Computed values

Q: What does r2SCAN give for H trapped at a vacancy of Co in CoSi (P213) (remark: not checked against measurements)?
A: The base-10 logarithm of the number of vacancies per host atom needed to bind half of the hydrogen atoms at 100 °C is -4.3, the base-10 logarithm of the number of vacancies per host atom needed to bind half of the hydrogen atoms at 400 °C is -2.8 and the base-10 logarithm of the number of vacancies per host atom needed to bind half of the hydrogen atoms at 800 °C is -2.1.